Simulation summary

(110) MgF2 surface, ligand transfer F* + SiHCl(CH3)2 → H* + SiFCl(CH3)2, which hands H to a top Mg atom (originally bonded to 5 F), 1.58 nm² cell by rev-vdW-DF2//r2SCAN+rVV10 (remark: not checked against measurements; the ligand ends on another atom) -> energy of the separated products relative to the separated reactants 0.91 eV, E_des of the gaseous product 0.19 eV
reactant complex of the gas-phase protolysis TaH3Cp2 + CH3C(O)OH → TaH3(CH3C(O)O)Cp + CpH, singlet by ωB97X-D3(BJ) -> tantalum–carbon distance for the bond that the reaction cleaves 2.38 angstrom, Mayer bond index of the Ta-C bond that the reaction cleaves 2.05, hydrogen–oxygen distance for the bond that the reaction cleaves 0.99 angstrom, Mayer bond index of the H-O bond that the reaction cleaves 0.88, separation of the tantalum and oxygen atoms between which the reaction forms a bond 4.00 angstrom, Mayer bond index of the Ta-O bond that the reaction creates 0.02